First-principles data

Formula, Symmetry, System, Functional, Result
cubic perovskite SrTaO3, -, -, r2SCAN+rVV10, B0 205 GPa
lanthanum yttrium palladium silicide LaYPd5Si2, "P4/mmm, #123", (113)-oriented surface, r²SCAN, E_vac − EF 3.86 eV
Sr4WO7, P21, (101) surface, r²SCAN, specific surface energy 1.00 J/m2
silver bismuth oxide AgBiO2, "C2/c, #15", -, r²SCAN, volume per atom 18.2 A^3/atom